r2SCAN run on hexagonal H2Ta (P63mc) finished: density ρ = 13.19 g/cm3, decomposition energy (negative if stable) = 11 meV/atom, atomization energy per atom = 4.33 eV/atom, total DOS at the Fermi energy = 0.21 per eV per atom
r2SCAN run on NaDyPbSn (P4mm) (remark: 4f moments left out) finished: magnetic moment per atom = 0.0 μB/atom
r2SCAN+rVV10 run on cubic I2Sr (Fm-3m) finished: theoretical bandgap = 3.5 eV
r2SCAN run on monoclinic Ca2O5W (C2/c) (remark: without LO-TO splitting) finished: maximum zone-center phonon frequency (no LO-TO splitting) = 878 cm⁻¹
r2SCAN run on Ni2H (Pn-3m) finished: ΔEf = 0.1 eV/atom; vs measured: NiH0.5 (alloy): formation enthalpy = -2.2 kJ/mol (298 K, calorimetry)
PBEsol, for the best-conducting or the mean polarisation run on cubic Ba2BiO6Pt (Fm-3m), wavelength: 633, thickness: 200 finished: lowest plasmon energy ħω_p (highest-conductivity or averaged polarization) = 1.01 eV
PBEsol run on monoclinic C2LiN4Sc (C2/m) finished: ΔEf = -0.8 eV/atom
r2SCAN+rVV10 run on orthorhombic Cl3CsPb (Pnma) finished: ΔEf = -1.8 eV/atom
r2SCAN run on beta-OsP4 (P-1) finished: ΔEf = -0.5 eV/atom
PBEsol run on orthorhombic Ga3P2Si5 (Pmma) finished: density ρ = 3.35 g/cm3, total DOS at the Fermi energy = 0.09 per eV per atom
r2SCAN run on monoclinic ClGeLi3S2 (P21/m) finished: ΔEf = -1.3 eV/atom
r2SCAN run on monoclinic KNO (P21/c) finished: high-frequency dielectric constant = 2.53, lowest optical phonon frequency ω_opt(Γ) = 73 cm⁻¹, frequency of the highest optical mode at the Γ point (LO–TO splitting included) = 1360 cm⁻¹